DFT results

r2SCAN+SOC run on SrY2F8 [C2], (001) surface, 15.4 Å film (remark: doubtful: it includes the strain energy of another functional's geometry) finished: surface energy = 0.63 J/m²
HSE06 run on Zr2PdH2(100) surface [No. 139], 9.5 Å thick film (remark: doubtful: it includes the strain energy of another functional's geometry) finished: surface energy = 1.79 J/m²
HSE06 run on Hf2CoGe2(100) surface [No. 127], 12.4 Å thick film (remark: doubtful: it includes the strain energy of another functional's geometry) finished: surface energy = 1.78 J/m²
r2SCAN+SOC run on ordered GaP0.2As0.6Sb0.2(010) surface [No. 8], 8.1 Å thick film (remark: doubtful: it includes the strain energy of another functional's geometry) finished: surface energy = 0.66 J/m²
PET-OMat-S (machine-learned potential) run on MnCoGe [Pnma], (010) surface, 5.6 Å film finished: surface energy = 1.87 J/m²
WC run on AlB2 [P6/mmm], (11-20) surface, 6.0 Å film (remark: doubtful: it includes the strain energy of another functional's geometry) finished: surface energy = 2.31 J/m²
PBEsol run on Ru3Pt2Ni [P3m1], (11-20) surface, 8.1 Å film finished: surface energy = 2.91 J/m²
r2SCAN run on Sc4Rh3Cu [P4/mmm], (110) surface, 9.0 Å film finished: surface energy = 1.62 J/m²
r2SCAN+SOC run on ScHfZn2 [P4/mmm], (110) surface, 9.2 Å film (remark: doubtful: it includes the strain energy of another functional's geometry) finished: surface energy = 1.61 J/m²
r2SCAN run on KAsF6(010) surface [No. 12], 11.5 Å thick film finished: surface energy = 0.09 J/m²
PBEsol+U run on GdSi [Pnma], (010) surface, 3.8 Å film (remark: doubtful: it includes the strain energy of another functional's geometry) finished: surface energy = 1.36 J/m²
HSEsol run on Hf2Co2In [P4/mbm], (100) surface, 7.1 Å film (remark: doubtful: it includes the strain energy of another functional's geometry) finished: surface energy = 2.13 J/m²
PBEsol run on InGa4Al [C2/m], (100) surface, 10.2 Å film finished: surface energy = 0.63 J/m²
r2SCAN run on ordered Cd0.6Hg0.4S0.4Te0.6(11-20) surface [No. 160], 8.8 Å thick film finished: surface energy = 0.18 J/m²
HSE12s run on Ba2GeO2Te2 [P21/m], (010) surface, 12.8 Å film (remark: doubtful: it includes the strain energy of another functional's geometry) finished: surface energy = 0.13 J/m²
HSE06 run on TiAu2(101) surface [No. 139], 12.7 Å thick film (remark: doubtful: it includes the strain energy of another functional's geometry) finished: surface energy = 1.90 J/m²
r2SCAN+SOC run on Pt4Cu5Al [P-1], (100) surface, 8.4 Å film (remark: doubtful: it includes the strain energy of another functional's geometry) finished: surface energy = 1.95 J/m²
r2SCAN+SOC run on La2AuGe(110) surface [No. 123], 7.7 Å thick film (remark: doubtful: it includes the strain energy of another functional's geometry) finished: surface energy = 0.74 J/m²
HISS run on TiCo4Ge6 [I-42m], (001) surface, 12.7 Å film (remark: doubtful: it includes the strain energy of another functional's geometry) finished: surface energy = 1.78 J/m²
r2SCAN run on SrRhO6I(11-20) surface [No. 149], 10.4 Å thick film finished: surface energy = 1.16 J/m²
r2SCAN+SOC run on Ta2Nb5(0001) surface [No. 166], 13.3 Å thick film finished: surface energy = 2.89 J/m²
PET-OMat-S (machine-learned potential) run on La6ZnBi2(10-10) surface [No. 189], 15.0 Å thick film finished: surface energy = 0.62 J/m²
r2SCAN run on La3NPBi(110) surface [No. 11], 7.7 Å thick film finished: surface energy = 0.76 J/m²
HSE06 run on K2LaO6At(110) surface [No. 225], 9.2 Å thick film finished: surface energy = 0.97 J/m²
r2SCAN run on Pt5Cu(010) surface [No. 65], 5.8 Å thick film finished: surface energy = 1.92 J/m²
r2SCAN+rVV10 run on RbIrPoO6 [P312], (11-20) surface, 5.5 Å film (remark: doubtful: it includes the strain energy of another functional's geometry) finished: surface energy = 0.50 J/m²
r2SCAN+SOC run on AuZn(001) surface [No. 198], 5.0 Å thick film finished: surface energy = 0.79 J/m²
HSE06 run on MnCo4Ni4(100) surface [No. 139], 3.7 Å thick film (remark: doubtful: it includes the strain energy of another functional's geometry) finished: surface energy = 2.03 J/m²
r2SCAN run on Ni2AgAl3(11-20) surface [No. 156], 6.9 Å thick film finished: surface energy = 1.41 J/m²
r2SCAN run on ScRu3Sn2(10-10) surface [No. 164], 7.8 Å thick film finished: surface energy = 2.10 J/m²
r2SCAN run on Sc3MnAl3Si2(10-10) surface [No. 189], 5.7 Å thick film (remark: not the ground state) finished: surface energy = 1.57 J/m²
r2SCAN run on CaIr2Zn4(101) surface [No. 139], 4.1 Å thick film finished: surface energy = 1.42 J/m²